{"compound": "AuIn₃PdSc₃", "space_group": "P6̄", "method": "r2SCAN meta-GGA", "plasma frequency [eV]": 4.03, "rms Fermi velocity [×10⁵ m/s]": 4.74, "resistivity times mean free path [×10⁻¹⁶ Ω m²]": 15.3, "lowest plasma frequency [eV]": 3.02, "highest plasma frequency [eV]": 5.51, "resistivity times mean free path along best axis [×10⁻¹⁶ Ω m²]": 8.78}
{"compound": "CuMg2InS4", "space_group": "I-42m", "method": "HSE06 hybrid DFT", "calculated band gap [eV]": 2.4}
{"compound": "GaLaPdY", "space_group": "Amm2", "method": "r2SCAN meta-GGA", "shear modulus [GPa]": 24.6, "Young's modulus [GPa]": 66.0, "Poisson ratio": 0.34, "density [g/cm³]": 6.67, "hydrostatic bulk modulus [GPa]": 68.1, "universal anisotropy index": 0.36}
{"compound": "Sr5Ca3Mn7TiO24", "space_group": "Cm", "method": "r2SCAN+U", "mean Bader charge (Sr) [e]": 1.61, "mean Bader charge (Ca) [e]": 1.63, "mean Bader charge (Mn) [e]": 2.02, "mean Bader charge (Ti) [e]": 2.36, "mean Bader charge (O) [e]": -1.23}
{"compound": "Ca₂K₃O₆Sb", "space_group": "C2/m", "method": "r2SCAN shifted to the HSE06 gap", "onset of direct absorption at 1 per μm [eV]": 4.84, "calculated onset above band gap [eV]": 0.33, "onset of direct absorption at 10 per μm [eV]": 5.48, "direct absorption at 589 nm [per μm]": 0.00, "efficiency of an ideal solar cell 0.5 μm thick by direct absorption [%]": 0.0}
{"compound": "BaMo2O2(P2O7)2", "space_group": "P21/c", "method": "r2SCAN+U", "quadrupole coupling size (Mo) [MHz]": 1.54, "highest NQR line (Mo) [MHz]": 0.442}
{"compound": "HfTiInC", "space_group": "P-6m2", "method": "r2SCAN meta-GGA", "absorption of a small sphere in water (400 to 700 nm) [μm²/μm³]": 15, "absorption of a small sphere in water (700 to 1350 nm) [μm²/μm³]": 5.2}
{"compound": "Cu₅In₇Y", "space_group": "Imm2", "method": "r2SCAN meta-GGA", "volume [Å³ per atom]": 19}
{"compound": "C₂FeN₂S₂", "space_group": "C2/m", "method": "r2SCAN+rVV10", "shear modulus [GPa]": 13.3, "Young's modulus [GPa]": 34.2, "Poisson ratio": 0.28, "density [g/cm³]": 2.49, "hydrostatic bulk modulus [GPa]": 21.5, "universal anisotropy index": 5.0}
{"compound": "C₃H₇BaN₃O₃S₃", "space_group": "P2₁/c", "method": "r2SCAN+rVV10", "energy above hull [meV/atom]": 86, "cohesive energy [eV/atom]": 4.43, "density [g/cm³]": 2.49}
{"compound": "AsSeSm", "space_group": "P4/nmm", "method": "r2SCAN meta-GGA", "interband ε2 (0.5 eV)": 5.6, "interband ε2 (0.75 eV)": 11, "interband ε2 (1 eV)": 15, "interband ε2 (1.25 eV)": 9.5, "interband ε2 (1.5 eV)": 5.6, "interband ε2 (2 eV)": 3.8}
{"compound": "Sr3NiInO6", "space_group": "P21/c", "method": "r2SCAN+U", "net magnetic moment [μB per atom]": 0.1}
{"compound": "Ca₂Sn₉Sr", "space_group": "P4/mmm", "method": "r2SCAN meta-GGA", "formation energy [eV per atom]": -0.4}
{"compound": "Y2NiRu", "space_group": "Fm-3m", "method": "r2SCAN with spin–orbit coupling", "orbital moments (spins along a, Y) [μB]": -0.002, "orbital moments (spins along a, Ni) [μB]": 0.037, "orbital moments (spins along a, Ru) [μB]": 0.011}
{"compound": "GaLi₂Pt", "space_group": "F4̄3m", "method": "r2SCAN meta-GGA", "elastic constant (C11) [GPa]": 111, "elastic constant (C12) [GPa]": 82.9, "elastic constant (C44) [GPa]": 65.6}
{"compound": "Ag₂GaZn₃", "space_group": "P1̄", "method": "r2SCAN meta-GGA", "states at the Fermi level [per eV per atom]": 0.21}